| Formula | Symmetry | Method | Shear modulus μ [GPa] | Young's modulus E [GPa] | Transverse contraction ratio | ρ [g cm⁻³] | Inverse volume compressibility [GPa] | Universal anisotropy factor AU |
|---|---|---|---|---|---|---|---|---|
| Nb₄Mo₃Mn | P4/mmm | r2SCAN | 68.7 | 184 | 0.34 | 9.04 | 186 | 0.86 |
| Sc₃BO₆ | Cmc2₁ | r2SCAN | 85.0 | 220 | 0.29 | 3.98 | 172 | 0.70 |
| C₁₆H₂₀O | P2₁ | r2SCAN+rVV10 | 4.5 | 11.8 | 0.32 | 1.20 | 10.3 | 0.96 |
| Sr₂CoO₃Cl | P2₁/m | r2SCAN+U | 36.3 | 93.0 | 0.28 | 4.80 | 65.7 | 2.1 |
| MgZnCo₄S₈ | F4̄3m | r2SCAN | 53.1 | 137 | 0.29 | 4.27 | 111 | 0.38 |
| V2WP3 | Pmc21 | r2SCAN | 117 | 286 | 0.22 | 7.64 | 172 | 0.29 |
| ScMgAu₂ | P4/mmm | r2SCAN | 36.8 | 98.0 | 0.33 | 10.4 | 96.1 | 1.0 |
| MnAu₂(CN)₈·8H₂O | P1̄ | r2SCAN+rVV10 | 7.5 | 19.8 | 0.32 | 2.57 | 15.6 | 3.8 |
| ZnH₄C₄O₄ | C2/c | r2SCAN | 7.8 | 19.9 | 0.28 | 2.24 | 6.8 | 20 |
| WFe₂B₄ | Immm | r2SCAN | 199 | 479 | 0.20 | 9.61 | 270 | 0.06 |
| SrFe4Al8 | I4/mmm | r2SCAN | 76.5 | 181 | 0.19 | 4.38 | 96.2 | 0.37 |
| PrCo₂Ge₂ | I4/mmm | r2SCAN | 70.6 | 175 | 0.24 | 7.94 | 111 | 0.26 |